Calculated properties

beta-silicon nitride, interstitial sodium atom (Na_i), at the allowed chemical potentials that minimize its formation energy | r2SCAN with HSE06 band edges (remark: further charges may be stable) | formation energy with Fermi level in mid gap: 0.76 eV
magnesium vanadium chloride (Mg3VCl8) (R-3m) | r2SCAN+U+rVV10 | formation energy: -2.0 eV/atom
rubidium samarium oxide (RbSmO2) (R-3m) | r2SCAN with HSE06 band edges | p type limit above valence band: 0.53 eV | n type limit below conduction band: 0.88 eV
Th3P4-type Nd3S4 | r2SCAN meta-GGA | nearest neighbours (Nd–S): 2.89 Å
wurtzite BeTe (P63mc), self-trapped hole | r2SCAN meta-GGA (remark: no self-trapped carrier was found) | trapping energy: 0.00 eV
stannite silver zinc tin sulfide, vacancy on the tin sublattice (V_Sn) | r2SCAN with HSE06 band edges (remark: further charges may be stable) | unpaired electrons (charge +2): 0.00 | unpaired electrons (charge -1): 1 | unpaired electrons (charge -2): 0.00
intermetallic Hf2Al (110) surface (I4/mcm), terminated by 2 Hf, with Hf beneath and, on the other side, Hf-terminated, with 2 Al beneath | r2SCAN meta-GGA | mean surface energy: 2.14 J/m² | mean tensile surface stress averaged over directions: 0.5 N/m
monoclinic hafnium oxide (P2_1/c), vacancy-hydrogen pair (V_Hf–H_i) | PBE0 (remark: the host may rearrange around v_Hf–H_i(+1); the host may rearrange around v_Hf(0)) | binding energy (positive if they attract) (v_Hf(0) + H_i(+1) → v_Hf–H_i(+1)): 0.85 eV
Ba2P7Cl (P21/m), (010) surface, ending in half a plane of P over P, Ba2P3Cl, P, 2 P and P | r2SCAN+rVV10 | tensile surface stress averaged over directions: -0.1 N/m
L12 CrPt3 (Pm-3m), dilute La solute | r2SCAN meta-GGA (remark: it replaces Cr) | heat of solution at saturation: 2.76 eV | change of volume: 16.7 Å³ per solute atom
orthorhombic calcium stannate, calcium self-interstitial (Ca_i) | r2SCAN with HSE06 band edges (remark: further charges may be stable) | unpaired electrons (charge +2): 0.00 | unpaired electrons (charge +1): 1
ordered AgGaTe1.5S0.5 (110) surface (C2), S-terminated, with Ga beneath and, on the other side, Ag-terminated, with Te beneath | r2SCAN+rVV10 | mean surface energy: 0.46 J/m² | mean tensile surface stress averaged over directions: -0.1 N/m